Simulation summary

Compound, Symmetry, Case, Method, net magnetization [μB/atom]
LiFeC2O6, "R32, #155", +1.5% uniaxial strain along [0001], PBE+U, 0.50